Calculated properties

1. In6P3AsSb2 [P3m1], -1% uniaxial strain along [1-100]: PBEsol strain-induced change in total energy 0.469 meV/atom, uniaxial tensile stress (negative in compression) -0.605 GPa